SrGe2Se3 (space group No. 164) | M06-SX | calculated bandgap energy 1.60 eV
Sn3Si5 (space group No. 121) | GFN1-xTB (tight binding) | lowest zone-center optical phonon frequency (negative if imaginary) 32.66 cm-1